r2SCAN run on LaYAl₂O₆ (space group R32, #155) finished: crystallographic density Dx = 5.959 g/cc, ⟨dNN⟩ = 1.988 Å, a = 5.317 Å, c-axis length = 12.90 Å, mean Y-site bond distance (CN = 3) = 2.295 Å
PBEsol run on CoSbS₂Te₂ (space group P6̄m2, #187) finished: crystallographic density Dx = 6.521 g/cc, ⟨dNN⟩ = 2.681 Å, a = 3.400 Å, c-axis length = 12.72 Å, mean Co-site bond distance (CN = 6) = 2.274 Å
LDA run on Ag₃Cu₃In₂ (space group Pm, #6) finished: crystallographic density Dx = 10.16 g/cc, ⟨dNN⟩ = 2.676 Å, a = 4.917 Å, cell length b = 4.464 Å, c-axis length = 5.546 Å, angle between the a and c axes of the conventional cell = 92.31 deg
PBEsol run on hexagonal WN (space group P6̄m2, #187) finished: crystallographic density Dx = 16.27 g/cc, ⟨dNN⟩ = 2.185 Å, a = 2.843 Å, c-axis length = 2.886 Å, mean N-site bond distance (CN = 6) = 2.185 Å; vs observed: density 15940 kg/m³ (hexagonal), a = 2.893, c = 2.826 Å (simple hexagonal, 298 K)